Calculated properties

We ran r²SCAN on the head-to-tail 90° domain wall on (101) in polar orthorhombic (Pca21) HfO2 (a twin that exchanges a and c, by the operation (c,b,a)) (remark: not checked against measurements) and found that its E$_{DW}$ is 441.4 mJ/m², its DW motion barrier for a uniform one-step displacement of the whole wall, O confined to its cation tetrahedron is 196.2 mJ/m² and its cross-wall polarization change (O staying in its cation tetrahedron) is 72.3 μC cm⁻².

When the 180° domain wall on (010) in polar orthorhombic (Pca21) Zr$_{0.750}$Ti$_{0.250}$O$_{2}$ (wall type with switched tetragonal distortion and zero relative shift of the polar layers, equivalent locally to Pbca, one random distribution of the cations, 168 sites in the model) is calculated with HSE06 on r²SCAN+rVV10 geometries (remark: not checked against measurements), the E$_{DW}$ is 77 mJ/m² and the mean barrier for the wall to move one step, held flat (with oxygen crossing the cation plane) is 292 mJ/m².

When the (11-20) 180° domain wall in wurtzite Al$_{0.250}$Ga$_{0.750}$N (armchair 180° wall, one random site decoration, 240 sites) is calculated with r²SCAN on r²SCAN+rVV10 geometries (remark: not checked against measurements), the E$_{DW}$ is 362 mJ/m² and the average activation energy per unit wall area for moving a flat domain wall by one step is 341 mJ/m².

When the (11-20) 180° domain wall in wurtzite GaN (armchair 180° wall, a-lattice strained biaxially by +1%, ⊥ P$_{s}$) is calculated with PBEsol (remark: not checked against measurements), the E$_{DW}$ is 348.5 mJ/m², the domain-wall motion barrier per unit wall area is 282.0 mJ/m² and the polarization difference across the domain wall is 260.1 μC cm⁻².

When the 180° DW on (110) in tetragonal PbTiO$_{3}$ (held at its room-temperature lattice) is calculated with HSE06 on r²SCAN+rVV10 geometries (remark: not checked against measurements), the E$_{DW}$ is 186.8 mJ/m².

When the 180° domain wall on (110) in polar orthorhombic (Pca21) ZrO$_{2}$ (with the tetragonal pattern reversed and the polar layers shifted by half a cell) is calculated with LDA on r²SCAN+rVV10 geometries (remark: not checked against measurements), the E$_{DW}$ is 524.3 mJ/m² and the DW motion barrier for a uniform one-step displacement of the whole wall, O confined to its cation tetrahedron is 177.6 mJ/m².

When the 180° domain wall on (21-30) in wurtzite BN (an IDB* with a kink every 2½ cells, whose step moves those kinks, at +2% biaxial strain across the polar axis) is calculated with LDA on r²SCAN+rVV10 geometries (remark: not checked against measurements), the E$_{DW}$ is 894.3 mJ/m² and the domain-wall motion barrier per unit wall area is 620.5 mJ/m².

When the (11-20) 180° domain wall in wurtzite Al$_{0.917}$Sc$_{0.042}$Y$_{0.042}$N (armchair 180° wall, one random site decoration, 240 sites) is calculated with LDA on r²SCAN+rVV10 geometries (remark: not checked against measurements), the E$_{DW}$ is 259 mJ/m² and the average activation energy per unit wall area for moving a flat domain wall by one step is 268 mJ/m².

When the (10-10) 180° domain wall in wurtzite MgTe (zigzag IDB*) is calculated with PBEsol (remark: not checked against measurements), the E$_{DW}$ is 63.7 mJ/m², the domain-wall motion barrier per unit wall area is 149.8 mJ/m² and the polarization difference across the domain wall is 87.2 μC cm⁻².

We ran LDA on r²SCAN+rVV10 geometries on the (11-20) 180° domain wall in wurtzite Al$_{0.583}$Mg$_{0.208}$Zr$_{0.208}$N (armchair 180° wall, one random site decoration, 240 sites) (remark: not checked against measurements) and found that its E$_{DW}$ is 215 mJ/m² and its average activation energy per unit wall area for moving a flat domain wall by one step is 147 mJ/m².

When the (21-30) 180° domain wall in wurtzite Zn$_{0.750}$Mg$_{0.250}$O (stepped IDB* (a kink each 2½ cells), propagating through movement of those kinks, one randomly drawn configuration (216 sites)) is calculated with HSE06 on r²SCAN+rVV10 geometries (remark: not checked against measurements), the E$_{DW}$ is 152 mJ/m².

We ran LDA on r²SCAN+rVV10 geometries on the 180° domain wall on (010) in polar orthorhombic (Pca21) Hf$_{0.5}$Zr$_{0.5}$O$_{2}$ (with the tetragonal pattern reversed and the polar layers in register, which is locally Pbca, cations ordered in planes that alternate along a) (remark: not checked against measurements) and found that its E$_{DW}$ is -33.1 mJ/m² and its E$_{b}$ for moving the whole wall by one step via oxygen crossing the cation plane is 220.3 mJ/m².